DFT results

r²SCAN ΔSCF on r²SCAN+rVV10 geometries gives a surface Hf atom (bonded to 3 O and 4 F, and to F of the adsorbate; 2.1 Å below the adsorbate-free surface's top heavy atom) beside intact adsorbed ClF3 on fluorinated (-111) surface of monoclinic HfO2 with 18.3 F atoms per nm² (areal coverage of 0.76 per square nanometer) (remark: its lab check passed, but had no case like this; the surface is metastable, as it has a lower form; partly dissociated, with a bond stretched by over 18%; its calibration, in a metal, may not carry over; a bond of the surface opens; less sure for a transition metal in a compound) a Hf 4f7/2 binding energy (referenced to the vacuum level of the adsorbate-free surface, calibrated to one measured line) of 24.81 eV.
PW6B95-D3(BJ)//ωB97X-D3(BJ) gives the product complex of the gas-phase ligand exchange Ti(CH3CH(CH3)O)4 + SiH2Cl2 → Ti(CH3CH(CH3)O)3Cl + SiH2ClOCH(CH3)2 (spin multiplicity 1) (remark: not checked against measurements) an enthalpy relative to the separated reactants at 298 K of -91.1 kJ mol⁻¹.
B3LYP-D4/C-PCM predicts that the aqueous oxidation of the Si-Si bond of Si(SiH3)3-SiH3 (a silicon cluster model) by peracetic acid with HF (stepwise oxidation by 1 molar preassociated etchant with 3 added explicit waters) (remark: this method missed its lab check) has a Gibbs free energy increase at 25 °C between the two points that define the ωB97M-V barrier of 111.9 kJ mol⁻¹.
LAK on r²SCAN geometries predicts that an In atom (bonded to 6 O; 3.81 Å from the defect) at an O vacancy holding two H (charge 0; as two H on metals; the missing O was bonded to 2 In and 2 Zn; nearest metals In at 2.1 Å, Zn at 2.2 Å, Zn at 2.4 Å, In at 2.8 Å and Zn at 3.0 Å) in amorphous indium-zinc oxide (1:2 In:Zn) (remark: such values missed their lab check, which had only other elements; a learned potential made the glass; includes a lasting rearrangement of the glass) has a C_Q (e²qQ/h) of ¹¹⁵In of -182 MHz.
rev-vdW-DF2 predicts that the band of the symmetric P-H stretch of PH2 bonded to Si (one mode per cell) at the reacting site after the step PH3(g) → PH2* + H* (at the two atoms of one dimer (bare Si and bare Si)) on clean Si0.75Ge0.25(001)-2×1 (computational cell 2.4 nm² in area) (remark: the product may have lower forms) has a harmonic frequency ω of 2252 cm^-1.
DFT (r2SCAN) gives a Zn atom (bonded to 4 O; 2.39 Å from the defect) at an O vacancy holding one H (charge +1; as H on metal; the missing O was bonded to 1 Ga and 3 Zn; nearest metals Ga at 1.7 Å, Zn at 2.0 Å, Zn at 2.3 Å, Zn at 2.4 Å and Zn at 3.4 Å) in amorphous gallium-zinc oxide (1:5 Ga:Zn) (remark: not checked against measurements; a learned potential made the glass; without the cell's charged background, about 0.2 eV higher per unit of positive charge; with the core hole its sign may differ) an initial-state Zn 1s core-level binding energy shift relative to the Zn average in the defect-free film of 0.45 eV and an initial-state contribution to the Zn 1s binding energy shift, referenced to the same atom with no defect present of 0.31 eV.
HSE06 ΔSCF on r²SCAN+rVV10 geometries gives an O atom (bonded to C) of intact adsorbed CO on bare GaN (10-10) substrate (areal coverage of 1.01 per square nanometer) (remark: its lab check passed, but had no case like this) an O 1s binding energy (referenced to the vacuum level of the adsorbate-free surface, calibrated to one measured line) of 535.75 eV.
HSE06 ΔSCF on r²SCAN+rVV10 geometries gives an S atom (bonded to 2 H, and to Al of the surface; donating 2 H bonds to F) of intact adsorbed H2S on AlN(0001) surface with three F atoms per four surface Al atoms (areal coverage of 1.00 per square nanometer) (remark: not checked against measurements; the slab has an unscreened polarization field; a bond of the surface opens) an EB(S 2p3/2) − EB(S 2p3/2 of S bonded to 2 H in gas-phase H2S) of 0.03 eV.
optB88-vdW on rev-vdW-DF2 geometries gives an ordered monolayer of the thiol C6HF5S (R-SH → RS* + ½ H2, R = pentafluorophenyl) on clean W(110) (coverage 4.04 molecules nm⁻², 2 per surface cell) (remark: not checked against measurements; noisy by about 0.05 eV) a work function of the bare surface of 5.07 eV.
HSE06 ΔSCF on r²SCAN geometries gives a Zn atom (with a share of the trapped electrons; neighbours O at 1.94, 2.02 and 2.20 Å; nearest metal Ga at 2.60 Å; 1.49 Å from the defect) at an O vacancy (charge 0; the missing O was bonded to 1 Ga and 3 Zn; nearest metals Zn at 1.5 Å, Ga at 1.7 Å, Zn at 2.2 Å, Zn at 2.2 Å and Zn at 3.3 Å) in amorphous gallium-zinc oxide (1:2 Ga:Zn) (remark: not checked against measurements; a learned potential made the glass) a ΔBE(Zn 2p) relative to the Zn mean in the defect-free film of -0.13 eV.
DFT-PBEsol predicts that a cluster of 5 Mg atoms on adsorbate-free tetragonal W2N(001) isostructural with β-Mo2N (lowest total energy among the structures sampled, no cluster-surface reaction) (remark: the same calculation in r2SCAN+rVV10 missed its lab check; a larger cell may hold a lower, longer shape; the surface is metastable, as it has a lower form) has a cluster binding energy per atom vs. separated adatoms on the surface (positive = bound) of 0.27 eV, an energy cost of splitting off one atom as an isolated adatom of 0.30 eV, an energy per metal atom referenced to the bulk phase of the metal of -0.65 eV, a mean adsorption energy per atom relative to free atoms (positive = exothermic) of 2.36 eV and a splitting energy into 3-atom + 2-atom adsorbed clusters of 0.62 eV.
DFT (r2SCAN) gives a Fe dopant on an In site in ordered In0.5Al0.5P (P-4m2) a no. of unpaired electrons for defect charge 0 of 5, a no. of unpaired electrons for defect charge -1 of 4, an on-site magnetic moment of Fe in the 0 charge state, integrated over the PAW sphere of 3.62 μB and an on-site magnetic moment of Fe in the -1 charge state, integrated over the PAW sphere of 3.26 μB.
DFT (r2SCAN) predicts that an O atom (bonded to 3 In and 1 Zn; 3.13 Å from the defect) at an O vacancy holding two H (charge +2; as one H on metal and a hydroxyl; the missing O was bonded to 2 In and 1 Ga; nearest metals Ga at 1.8 Å, In at 2.3 Å, In at 2.4 Å, Zn at 3.4 Å and Zn at 3.7 Å) in amorphous In-Ga-Zn-O (In:Ga:Zn = 5:1:6) (remark: such values missed their lab check; a learned potential made the glass) has a ¹⁷O C_Q of -2.80 MHz and an EFG tensor asymmetry of 0.33.
DFT (r2SCAN) gives the aluminum arsenide AlAs (F-43m) (stretched along [100] with all other stress components relaxed to a constant 2 GPa hydrostatic tension, stress and strain in excess of their hydrostatic values) an effective elastic modulus of the slowest sound wave at tensile strain ε = 30% of 4.2 GPa.
transition-state theory on rev-vdW-DF2//r²SCAN+rVV10 gives the reaction O-H* + Al(OMe)3 → O-Al(OMe)2* + MeOH (first ligand exchange) on α-Al2O3(0001) hydroxylated to 15.3 bridging OH/nm² (simulation box cross-sectional area: 1.37 nm2) (remark: r2SCAN+rVV10 missed its lab check on barriers; the products lie above the transition state) a log10 of the rate constant (s⁻¹) for reaction from the adsorbed state at 100 °C of 11.1, a log10 of the rate constant (s⁻¹) for reaction from the adsorbed state at 200 °C of 11.5, a log10 of the rate constant (s⁻¹) for reaction from the adsorbed state at 300 °C of 11.8 and a log10 of the rate constant (s⁻¹) for reaction from the adsorbed state at 400 °C of 12.0.
DFT (r2SCAN) gives Fe migration by the interstitial mechanism in NiSi2 (Fm-3m) a net Bader charge of the Fe atom in the transition state of -0.07 e, a m_Fe at the TS of 2.03 μB, a defect relaxation volume in the saddle-point configuration of 13.7 Å³, a minimum Fe-Si distance at the transition state of 2.19 Å and a minimum Fe-Ni distance at the transition state of 2.39 Å.
optB88-vdW//rev-vdW-DF2 gives the reaction SiH* → H* + Si* on Si-terminated Mo3Si(110) precovered with 8.9 C per nm² (slab area 1.35 × 10⁻¹⁴ cm² per cell) (remark: not checked against measurements; the surface itself rearranges; the layer rearranges into a higher form than its reference, and a lower one may exist; an adsorbed atom has sunk below the surface; an adsorbed state may be short-lived; may include a further rebuilding of the surface) an energy of reaction with all species adsorbed separately of -0.24 eV.
HSE06 on r²SCAN geometries predicts that tellurium-doped AlAs (F-43m) with a dopant concentration of 6.8×10²⁰ atoms/cm³ (3.12% of the arsenic replaced) (neutral dopants in a periodic supercell, undoped r2SCAN lattice parameters, without SOC) (remark: not checked against measurements) has an Ω_cell × rms electron–dopant matrix element Mkk′ for k and k′ 1.11 Å⁻¹ apart at 0.00 eV from the band edge of 90 eV Å³.
DFT (r2SCAN) gives a three-Ga-backed N dangling-bond trap near Si3N4 on polar-face GaN (1.0 Å into the GaN from interface 2, the N face, (000-1), of GaN against Si3N4, total charge 0, reaction: N• + H2 → N-H + H) (remark: one path at one site in one model; not checked against measurements) a reaction energy from isolated reactants to isolated products of 0.53 eV.
ωB97M-V//ωB97X-D3(BJ) gives gaseous ScH(iPr) (name: hydrido(isopropyl)scandium) (remark: not checked against measurements; spin-contaminated) an EA_ad of 0.60 eV.
DFT (r2SCAN) gives an O atom (bonded to 4 In; 3.41 Å from the defect) at an O vacancy (charge +2; the missing O was bonded to 3 In; nearest metals In at 2.2 Å, In at 2.4 Å, In at 2.6 Å, In at 3.0 Å and In at 3.4 Å) in amorphous In2O3 (remark: such values missed their lab check; a learned potential made the glass) a ¹⁷O C_Q of -2.50 MHz and an EFG tensor asymmetry of 0.80.
r²SCAN+rVV10 predicts that vacancy-compensated La-doped Pca2₁ HfO2, La on 6.25% of cation sites and vacancies on 1.56% of O sites (epitaxial constraint: polar phase (001), biaxial strain -2%, orientation of lowest energy for this phase, 1 SQS, Hf30La2O63) (remark: not checked against measurements) has an energy difference from the polar Pca2_1 film, E − E_film(Pca2_1) of -23.3 meV per formula unit.
harmonic transition-state theory on r²SCAN+rVV10//rev-vdW-DF2 predicts that SiCl3OCH(CH3)2* dissociation to SiCl2OCH(CH3)2* + Cl* on the Ti5Si3(0001) surface exposing both Si and Ti (remark: the same calculation in rev-vdW-DF2 missed its lab check on barriers; run without spin, with rev-vdW-DF2's change with spin added; the program warned about an electronic state; an earlier saddle may be higher; further bonds break past the saddle) has a base-10 logarithm of the forward reaction rate constant in s⁻¹ at 200 °C of 11.8, a base-10 logarithm of the forward reaction rate constant in s⁻¹ at 300 °C of 11.9, a base-10 logarithm of the forward reaction rate constant in s⁻¹ at 400 °C of 12.0, a common logarithm of the rate constant of the back reaction in s⁻¹ per site, at 300 °C and unit coverages of -9.2 and a log₁₀ of the surface reaction probability per collision from the gas phase at 300 °C of 0.0.
PBEsol on r²SCAN+rVV10 geometries gives perovskite BaZrO3 with 1 Zn for Ba in 8 formula units (stress-free, space group P1, pseudocubic axes a ≤ b ≤ c) (remark: not checked against measurements) an avg. Zr Born effective charge (BEC, aa component) of 6.11 e, a mean zirconium dynamical effective charge along the b axis of 5.87 e, a mean cc component of the Born effective charge tensor of Zr of 5.96 e, an avg. O Born effective charge (BEC, aa component) of -2.92 e, a mean oxygen dynamical effective charge along the b axis of -2.84 e and a mean cc component of the Born effective charge tensor of O of -2.87 e.